Simulation summary

formula  space group  case  theory  remark  calculated energy band gap [eV]  expt.
YRuGa  P-62m  on the lattice of ScRuGa  HISS  -  0.00  -
orthorhombic CsAuCdSe2 (cesium gold cadmium selenide)  Cmme  under biaxial strain of +1.5% in the (001) plane, other dimensions fixed  GGA-PBEsol  -  1.71  -
trigonal Au-Pb-Bi compound AuPbBi  P3m1  -  HSE06  doubtful: it relaxed to a cell whose proportions differ from the given one's by over 8%  0.00  -
chalcopyrite AlAgS2  -  -  HSE06  -  3.14  band gap = 3.13 eV (chalcopyrite)
Cd3SSe2  Cmc21  -  HSE06  -  1.85  -
cubic Cs2NaRhF6 (cesium sodium rhodium fluoride)  Fm-3m  under biaxial strain of +4.5% in the (001) plane, other dimensions fixed  LDA  -  1.80  -
hexagonal Cd2MnSe3 (cadmium manganese selenide)  P63mc  keeping the Cd2MnS3 lattice  r²SCAN  -  0.87  -
tetragonal ordered Zr0.5Ti2.5Sn  I4/mmm  -  r²SCAN  -  0.00  -
monoclinic La2Ti2O7 (lanthanum titanium oxide)  C2/m  -  HSE06  -  5.78  La2Ti2O7 (monoclinic perovskite, P21): band gap = 3.8 eV
orthorhombic Ta-W compound Ta5W  Cmmm  -  HSEsol  -  0.00  -
cubic Pd-Al-Sn compound PdAlSn  F-43m  -  HSE06  -  0.00  -
triclinic TaLa2NaS4O2  P1  -  HSE06  -  2.46  -
monoclinic CsAuSe3 (cesium gold selenide)  C2/c  strained +1.2% in shear between [001] and [010]  DD-r2SCANH  -  1.69  -
monoclinic ZnMg2C3N6  C2/m  under 8 GPa  HSEsol  -  4.36  -
tetragonal Pd-Pt-Ag-Ga compound PdPtAgGa  I4/mmm  biaxial ε∥ = -1%, (001) plane  r²SCAN  -  0.00  -
cubic ordered Cd0.75Zn0.25S  P-43m  -  HSE06  -  2.35  -
monoclinic InSbF6  C2/m  -  DD-RSH-CAM+SOC  -  6.53  -
rhombohedral ordered Ba0.25Ca0.75Ge2  R32  -  HSE06  -  0.00  -
anatase-type ZrO2  I41/amd  -  LDA  -  3.91  ZrO2 (phase not stated): band gap = 5.83 eV
3R-MoS2  R3m  +3% axial strain along [0001] at fixed cross-section  DSH  -  1.63  -
rhombohedral CaAuH3 (calcium gold hydride)  R3m  -  LDA (VWN)  doubtful: the gap is so narrow that the bands may be crossed or inverted  0.04  -
tetragonal Ga4CO4  I-4  -  SCAN  -  2.50  -
tetragonal Pd-Zn-Cu compound Pd5Zn2Cu  I4/mmm  -  HSE06  -  0.00  -
orthorhombic InAl2As3 (indium aluminum arsenide)  Imm2  under biaxial strain of -3.6% in the (001) plane, other dimensions fixed  WC  -  1.07  -